Computed values

Formula & Space group & Functional & Remark & Formation energy [eV per atom] \\
\hline
KSeO$_{4}$ & P$\bar{1}$ & DFT (LDA) & doubtful: it includes the strain energy of another functional's geometry & -1.19 \\